DFT results

Within DFT (r2SCAN), the Ti_Cu + H_i defect complex in Cu (space group Fm3̄m) (separated by 3.15 Å, 3 host atoms adjacent to both, 6 Cu around H, 108-site supercell) (remark: not checked against measurements) is found to have an E_b (positive if bound) of -0.105 eV.
An H atom (neighbours Zn at 1.71 Å (which has 4 O), In at 1.81 Å (4 O); nearest O at 2.57 and 2.68 Å) at interstitial H (charge -1; as H on metal; nearest metals Zn at 1.7 Å, In at 1.8 Å, Zn at 2.9 Å, In at 3.2 Å and Ga at 3.3 Å) in reduced-density amorphous InGaZnO₄ (ρ = 4.75 g cm⁻³) was studied in DFT (r2SCAN) (remark: such values missed their lab check, which had only other elements; a learned potential made the glass; usually not the lowest form at this charge), where its ²H C_Q equals 0.061 MHz and its asymmetry η_Q of the quadrupole coupling tensor equals 0.36.
Within ωB97X-D3(BJ), gaseous SnCl4(NHMe2) (name: tetrachloro(dimethylamine)tin) is found to have a vibrational zero-point energy of 2.776 eV.
Within B2GP-PLYP-D3(BJ)//ωB97X-D3(BJ), the gas-phase dissociative ionization e⁻ + Ir(acac)(CO)2 → Ir(CO)2 + acac⁺ (rearranged) + 2 e⁻ (acac: acetylacetonato) (remark: not checked against measurements) is found to have a thermochemical threshold at 0 K of 13.09 eV.
gaseous TeO2Cl2⁺ (doublet, cation of: dichlorodioxotellurium) was studied in ωB97X-D3(BJ), where its vibrational zero-point energy equals 0.207 eV, its ω_min (harmonic) equals 103 cm-1 and its highest harmonic frequency ω_max equals 943 cm-1.
Ga in place of one Al atom 4.2 Å below the Al/Ru-terminated RuAl(110) surface was studied in rev-vdW-DF2 (remark: this method missed its lab check on pure metals), where its substitution energy of Ga for Al (Ga referenced to gas-phase GaH₃ minus 3/2 H₂, Al to solid Al) equals -0.79 eV.
Within HSE06 on r2SCAN+rVV10 geometries, vacancy-compensated Gd-doped Pca2₁ ZrO₂, Gd on 12.5% of cation sites and vacancies on 3.12% of O sites ((111) growth plane, 0% biaxial strain, disorder represented by a single quasi-random Zr₂₈Gd₄O₆₂ supercell) (remark: not checked against measurements; a more distorted form of the stress-free polar phase is lower; 4f levels left out) is found to have a calculated energy band gap (counting any defect levels) of 5.01 eV.
The reaction GeCl2(g) → GeCl2* (addition to dangling bonds; the Ge atom bridges the two sites) at two neighbouring atoms of a step's edge (bare Si and bare Si) on otherwise H-covered Si(001)-2×1 with unrebonded SB steps (4.73 nm² cell) was studied in r2SCAN+rVV10 (remark: not checked against measurements), where its reaction energy from separated reactants to product equals -1.80 eV.